formula & space group & method & energy separation between the two highest valence bands [eV] \\
\hline
KNa2LiH4 & Cmcm & r2SCAN & 0.00 \\
CsKSiOSe2 & P-1 & r²SCAN+rVV10 & 0.20 \\
C10H12ClNO2 & P-1 & r²SCAN+rVV10 & 0.06 \\
NaLi5Cl6 & C2/m & r2SCAN & 0.00 \\
Cs2SeO3 & P-3m1 & r2SCAN & 0.00 \\
PbHo2S4 & Pnma & r2SCAN & 0.00 \\
Bi2O3 & P63mc & r2SCAN & 0.14 \\
CuIn3P2Te2 & P-4m2 & r²SCAN+rVV10 & 0.00 \\
C13H12N4O7 & P-1 & r²SCAN+rVV10 & 0.00 \\
AgV3O8 & P21/m & r2SCAN & 0.00 \\
CaSbF5 & C2/c & r2SCAN & 0.08 \\
K2Sc2ZrS6 & C2/m & r²SCAN+rVV10 & 0.00 \\
C3H9BF3P & P21/m & r²SCAN+rVV10 & 0.00 \\
CdS & P42/mnm & r²SCAN+rVV10 & 0.00 \\
CsBiBrF3 & C2/m & r2SCAN & 0.04 \\
ordered Sr0.25Ca0.75F2 & Pm-3m & r2SCAN & 0.00 \\
Fr3IBr2 & P-3m1 & r²SCAN+rVV10 & 0.00 \\
LaPrZr2O7 & Imma & r2SCAN & 0.00 \\
Na2Al2Sb3 & P21/c & r²SCAN+rVV10 & 0.00 \\
BaN2Br2 & P-3m1 & r²SCAN+rVV10 & 0.12 \\
SrAl2(P2O7)2 & P-1 & r2SCAN & 0.04 \\
BaSeS3 & P21/m & r²SCAN+rVV10 & 0.15 \\
Cs2SeBr4Cl2 & I4/mmm & r²SCAN+rVV10 & 0.29 \\
CsAsH & C2/m & r²SCAN+rVV10 & 2.01 \\